Computed values

scalar-relativistic Hartree-Fock predicts that an isolated pair of neutral Ti and Ge atoms (lowest electronic state found, relative to the separate atoms) (remark: not checked against measurements) has a pair potential V(r) at r = 2 Å of 2.005 eV and a pair potential V(r) at r = 2.2 Å of 0.157 eV.
scalar-relativistic r²SCAN gives the K + Nb system (two neutral atoms in free space) (most stable electronic state found, E = 0 for the dissociated atoms) (remark: not checked against measurements) a pair potential V(r) at r = 2 Å of 2.353 eV, a pair potential V(r) at r = 2.2 Å of 0.760 eV, a pair potential V(r) at r = 2.4 Å of -0.018 eV and a pair potential V(r) at r = 2.6 Å of -0.409 eV.
scalar-relativistic LDA gives the Rb + Zr system (two neutral atoms in free space) (most stable electronic state found, E = 0 for the dissociated atoms) (remark: not checked against measurements) a pair potential V(r) at r = 1.3 Å of 60.47 eV, a pair potential V(r) at r = 1.4 Å of 40.97 eV, a pair potential V(r) at r = 1.5 Å of 27.85 eV, a pair potential V(r) at r = 1.6 Å of 18.78 eV, a pair potential V(r) at r = 1.8 Å of 8.109 eV and a pair potential V(r) at r = 2 Å of 3.145 eV.
scalar-relativistic PBE0 gives the Ti + Tl system (two neutral atoms in free space) (most stable electronic state found, E = 0 for the dissociated atoms) (remark: not checked against measurements; lacks spin-orbit coupling, which matters here) a pair potential V(r) at r = 1 Å of 180.5 eV, a pair potential V(r) at r = 1.1 Å of 119.1 eV, a pair potential V(r) at r = 1.2 Å of 79.85 eV, a pair potential V(r) at r = 1.3 Å of 53.95 eV, a pair potential V(r) at r = 1.4 Å of 36.67 eV and a pair potential V(r) at r = 1.5 Å of 25.00 eV.
scalar-relativistic PBE0 predicts that the P + V system (two neutral atoms in free space) (most stable electronic state found, E = 0 for the dissociated atoms) (remark: not checked against measurements) has a pair potential V(r) at r = 1.6 Å of 1.714 eV, a pair potential V(r) at r = 1.8 Å of -1.482 eV and a pair potential V(r) at r = 2 Å of -2.490 eV.
scalar-relativistic ωB97M-V gives the Co + Os system (two neutral atoms in free space) (most stable electronic state found, E = 0 for the dissociated atoms) (remark: not checked against measurements) a pair potential V(r) at r = 0.8 Å of 401.8 eV and a pair potential V(r) at r = 0.9 Å of 231.9 eV.
scalar-relativistic LDA predicts that the Si + Fe system (two neutral atoms in free space) (most stable electronic state found, E = 0 for the dissociated atoms) (remark: not checked against measurements) has a pair potential V(r) at r = 0.5 Å of 729.5 eV, a pair potential V(r) at r = 0.6 Å of 421.5 eV, a pair potential V(r) at r = 0.7 Å of 255.8 eV, a pair potential V(r) at r = 0.8 Å of 151.5 eV, a pair potential V(r) at r = 0.9 Å of 88.08 eV and a pair potential V(r) at r = 1 Å of 51.27 eV.
scalar-relativistic LDA gives the F + Cu system (two neutral atoms in free space) (most stable electronic state found, E = 0 for the dissociated atoms) (remark: not checked against measurements) a pair potential V(r) at r = 0.45 Å of 685.2 eV, a pair potential V(r) at r = 0.5 Å of 487.7 eV, a pair potential V(r) at r = 0.6 Å of 262.8 eV, a pair potential V(r) at r = 0.7 Å of 150.4 eV, a pair potential V(r) at r = 0.8 Å of 88.23 eV and a pair potential V(r) at r = 0.9 Å of 50.67 eV.
scalar-relativistic PBE0 gives the Si + Co system (two neutral atoms in free space) (most stable electronic state found, E = 0 for the dissociated atoms) (remark: not checked against measurements) a pair potential V(r) at r = 1.8 Å of -1.472 eV and a pair potential V(r) at r = 2 Å of -2.282 eV.
scalar-relativistic CCSD(T) gives the Al + Pd system (two neutral atoms in free space) (most stable electronic state found, E = 0 for the dissociated atoms) (remark: not checked against measurements) a pair potential V(r) at r = 1.1 Å of 59.35 eV, a pair potential V(r) at r = 1.2 Å of 35.93 eV, a pair potential V(r) at r = 1.3 Å of 21.41 eV, a pair potential V(r) at r = 1.4 Å of 12.30 eV, a pair potential V(r) at r = 1.5 Å of 6.515 eV and a pair potential V(r) at r = 1.6 Å of 2.808 eV.
scalar-relativistic MP2 gives the Zr + Pt system (two neutral atoms in free space) (most stable electronic state found, E = 0 for the dissociated atoms) (remark: not checked against measurements; lacks spin-orbit coupling, which matters here; far from CCSD(T), as second order isn't enough) a pair potential V(r) at r = 1.6 Å of 7.014 eV, a pair potential V(r) at r = 1.8 Å of -2.360 eV and a pair potential V(r) at r = 2 Å of -5.679 eV.
scalar-relativistic r²SCAN predicts that the Ba + Bi system (two neutral atoms in free space) (most stable electronic state found, E = 0 for the dissociated atoms) (remark: not checked against measurements; lacks spin-orbit coupling, which matters here) has a pair potential V(r) at r = 2 Å of 9.740 eV, a pair potential V(r) at r = 2.2 Å of 3.652 eV, a pair potential V(r) at r = 2.4 Å of 0.583 eV, a pair potential V(r) at r = 2.6 Å of -0.837 eV and a pair potential V(r) at r = 2.8 Å of -1.353 eV.
scalar-relativistic MP2 gives the Cr + Pt system (two neutral atoms in free space) (most stable electronic state found, E = 0 for the dissociated atoms) (remark: not checked against measurements; lacks spin-orbit coupling, which matters here; far from CCSD(T), as second order isn't enough) a pair potential V(r) at r = 1.4 Å of 15.97 eV and a pair potential V(r) at r = 1.5 Å of 8.164 eV.
scalar-relativistic PBE0 predicts that the Li + Au system (two neutral atoms in free space) (most stable electronic state found, E = 0 for the dissociated atoms) (remark: not checked against measurements) has a pair potential V(r) at r = 0.125 Å of 9759.1 eV, a pair potential V(r) at r = 0.15 Å of 6927.2 eV, a pair potential V(r) at r = 0.2 Å of 3831.0 eV, a pair potential V(r) at r = 0.25 Å of 2349.7 eV, a pair potential V(r) at r = 0.3 Å of 1548.2 eV and a pair potential V(r) at r = 0.35 Å of 1061.7 eV.
scalar-relativistic MP2 predicts that the Al + Zn system (two neutral atoms in free space) (most stable electronic state found, E = 0 for the dissociated atoms) (remark: not checked against measurements) has a pair potential V(r) at r = 1.1 Å of 38.88 eV, a pair potential V(r) at r = 1.2 Å of 26.19 eV, a pair potential V(r) at r = 1.3 Å of 18.06 eV, a pair potential V(r) at r = 1.4 Å of 12.61 eV, a pair potential V(r) at r = 1.5 Å of 8.867 eV and a pair potential V(r) at r = 1.6 Å of 6.165 eV.
scalar-relativistic Hartree-Fock predicts that the Ba + La system (two neutral atoms in free space) (most stable electronic state found, E = 0 for the dissociated atoms) (remark: not checked against measurements) has a pair potential V(r) at r = 1.4 Å of 96.53 eV, a pair potential V(r) at r = 1.5 Å of 69.37 eV, a pair potential V(r) at r = 1.6 Å of 49.64 eV, a pair potential V(r) at r = 1.8 Å of 25.70 eV, a pair potential V(r) at r = 2 Å of 13.20 eV and a pair potential V(r) at r = 2.2 Å of 6.778 eV.
scalar-relativistic ωB97M-V predicts that the Ni + Cu system (two neutral atoms in free space) (most stable electronic state found, E = 0 for the dissociated atoms) (remark: not checked against measurements) has a pair potential V(r) at r = 0.25 Å of 8545.7 eV, a pair potential V(r) at r = 0.3 Å of 5534.4 eV, a pair potential V(r) at r = 0.35 Å of 3792.0 eV, a pair potential V(r) at r = 0.4 Å of 2575.0 eV, a pair potential V(r) at r = 0.45 Å of 1759.6 eV and a pair potential V(r) at r = 0.5 Å of 1233.3 eV.
scalar-relativistic LDA gives the Na + Tl system (two neutral atoms in free space) (most stable electronic state found, E = 0 for the dissociated atoms) (remark: not checked against measurements; lacks spin-orbit coupling, which matters here) a pair potential V(r) at r = 2.6 Å of -0.695 eV and a pair potential V(r) at r = 2.8 Å of -0.956 eV.
scalar-relativistic ωB97M-V predicts that the Kr + Ru system (two neutral atoms in free space) (most stable electronic state found, E = 0 for the dissociated atoms) (remark: not checked against measurements) has a pair potential V(r) at r = 1.4 Å of 33.32 eV, a pair potential V(r) at r = 1.5 Å of 22.08 eV, a pair potential V(r) at r = 1.6 Å of 14.61 eV, a pair potential V(r) at r = 1.8 Å of 6.121 eV, a pair potential V(r) at r = 2 Å of 2.496 eV and a pair potential V(r) at r = 2.2 Å of 1.052 eV.
scalar-relativistic LDA predicts that the In + Ir system (two neutral atoms in free space) (most stable electronic state found, E = 0 for the dissociated atoms) (remark: not checked against measurements; lacks spin-orbit coupling, which matters here) has a pair potential V(r) at r = 1.1 Å of 183.0 eV, a pair potential V(r) at r = 1.2 Å of 116.9 eV, a pair potential V(r) at r = 1.3 Å of 74.32 eV, a pair potential V(r) at r = 1.4 Å of 46.79 eV, a pair potential V(r) at r = 1.5 Å of 28.91 eV and a pair potential V(r) at r = 1.6 Å of 17.25 eV.
scalar-relativistic ωB97M-V gives an isolated pair of neutral Mg and Ru atoms (lowest electronic state found, relative to the separate atoms) (remark: not checked against measurements) a pair potential V(r) at r = 0.5 Å of 1026.9 eV, a pair potential V(r) at r = 0.6 Å of 574.8 eV, a pair potential V(r) at r = 0.7 Å of 347.3 eV, a pair potential V(r) at r = 0.8 Å of 220.7 eV, a pair potential V(r) at r = 0.9 Å of 141.9 eV and a pair potential V(r) at r = 1 Å of 90.95 eV.
scalar-relativistic ωB97M-V predicts that the Be + Sr system (two neutral atoms in free space) (most stable electronic state found, E = 0 for the dissociated atoms) (remark: not checked against measurements) has a pair potential V(r) at r = 0.8 Å of 95.66 eV, a pair potential V(r) at r = 0.9 Å of 64.25 eV, a pair potential V(r) at r = 1 Å of 43.33 eV, a pair potential V(r) at r = 1.1 Å of 29.51 eV, a pair potential V(r) at r = 1.2 Å of 20.50 eV and a pair potential V(r) at r = 1.3 Å of 14.67 eV.
scalar-relativistic Hartree-Fock predicts that an isolated pair of neutral Ar and W atoms (lowest electronic state found, relative to the separate atoms) (remark: not checked against measurements; lacks spin-orbit coupling, which matters here) has a pair potential V(r) at r = 1.6 Å of 15.90 eV, a pair potential V(r) at r = 1.8 Å of 8.064 eV, a pair potential V(r) at r = 2 Å of 4.062 eV, a pair potential V(r) at r = 2.2 Å of 2.169 eV, a pair potential V(r) at r = 2.4 Å of 1.248 eV and a pair potential V(r) at r = 2.6 Å of 0.766 eV.
scalar-relativistic ωB97M-V predicts that the P + Mn system (two neutral atoms in free space) (most stable electronic state found, E = 0 for the dissociated atoms) (remark: not checked against measurements) has a pair potential V(r) at r = 0.2 Å of 7229.5 eV, a pair potential V(r) at r = 0.25 Å of 4628.9 eV, a pair potential V(r) at r = 0.3 Å of 3037.6 eV, a pair potential V(r) at r = 0.35 Å of 2057.3 eV, a pair potential V(r) at r = 0.4 Å of 1445.5 eV and a pair potential V(r) at r = 0.45 Å of 1046.0 eV.
scalar-relativistic ωB97M-V gives the Y + Ru system (two neutral atoms in free space) (most stable electronic state found, E = 0 for the dissociated atoms) (remark: not checked against measurements) a pair potential V(r) at r = 1.3 Å of 37.44 eV, a pair potential V(r) at r = 1.4 Å of 20.51 eV, a pair potential V(r) at r = 1.5 Å of 10.07 eV, a pair potential V(r) at r = 1.6 Å of 3.805 eV, a pair potential V(r) at r = 1.8 Å of -1.784 eV and a pair potential V(r) at r = 2 Å of -3.066 eV.
scalar-relativistic PBE0 predicts that the P + Ag system (two neutral atoms in free space) (most stable electronic state found, E = 0 for the dissociated atoms) (remark: not checked against measurements) has a pair potential V(r) at r = 0.6 Å of 746.7 eV, a pair potential V(r) at r = 0.7 Å of 457.2 eV, a pair potential V(r) at r = 0.8 Å of 283.2 eV, a pair potential V(r) at r = 0.9 Å of 171.0 eV, a pair potential V(r) at r = 1 Å of 104.4 eV and a pair potential V(r) at r = 1.1 Å of 64.79 eV.
scalar-relativistic CCSD(T) gives the N + Si system (two neutral atoms in free space) (most stable electronic state found, E = 0 for the dissociated atoms) (remark: not checked against measurements) a pair potential V(r) at r = 0.9 Å of 38.21 eV, a pair potential V(r) at r = 1 Å of 20.33 eV, a pair potential V(r) at r = 1.1 Å of 9.074 eV, a pair potential V(r) at r = 1.2 Å of 2.322 eV, a pair potential V(r) at r = 1.3 Å of -1.502 eV and a pair potential V(r) at r = 1.4 Å of -3.471 eV.
scalar-relativistic MP2 predicts that an isolated pair of neutral H and Sc atoms (lowest electronic state found, relative to the separate atoms) (remark: not checked against measurements) has a pair potential V(r) at r = 0.25 Å of 362.8 eV, a pair potential V(r) at r = 0.3 Å of 252.6 eV, a pair potential V(r) at r = 0.35 Å of 179.3 eV, a pair potential V(r) at r = 0.4 Å of 129.0 eV, a pair potential V(r) at r = 0.45 Å of 94.15 eV and a pair potential V(r) at r = 0.5 Å of 69.61 eV.
scalar-relativistic r²SCAN predicts that the Sr + Y system (two neutral atoms in free space) (most stable electronic state found, E = 0 for the dissociated atoms) (remark: not checked against measurements) has a pair potential V(r) at r = 1.3 Å of 65.47 eV, a pair potential V(r) at r = 1.4 Å of 45.35 eV, a pair potential V(r) at r = 1.5 Å of 31.41 eV, a pair potential V(r) at r = 1.6 Å of 21.76 eV, a pair potential V(r) at r = 1.8 Å of 10.42 eV and a pair potential V(r) at r = 2 Å of 5.018 eV.
scalar-relativistic CCSD(T) predicts that the In + Pt system (two neutral atoms in free space) (most stable electronic state found, E = 0 for the dissociated atoms) (remark: not checked against measurements; lacks spin-orbit coupling, which matters here) has a pair potential V(r) at r = 1.8 Å of 5.353 eV, a pair potential V(r) at r = 2 Å of -0.489 eV and a pair potential V(r) at r = 2.2 Å of -2.629 eV.
scalar-relativistic MP2 predicts that the Ca + Te system (two neutral atoms in free space) (most stable electronic state found, E = 0 for the dissociated atoms) (remark: not checked against measurements) has a pair potential V(r) at r = 2 Å of 2.324 eV, a pair potential V(r) at r = 2.2 Å of -0.687 eV and a pair potential V(r) at r = 2.4 Å of -2.050 eV.
scalar-relativistic PBE0 predicts that the V + Ag system (two neutral atoms in free space) (most stable electronic state found, E = 0 for the dissociated atoms) (remark: not checked against measurements) has a pair potential V(r) at r = 0.25 Å of 11022.8 eV, a pair potential V(r) at r = 0.3 Å of 7163.1 eV, a pair potential V(r) at r = 0.35 Å of 4812.7 eV, a pair potential V(r) at r = 0.4 Å of 3363.1 eV, a pair potential V(r) at r = 0.45 Å of 2419.5 eV and a pair potential V(r) at r = 0.5 Å of 1788.3 eV.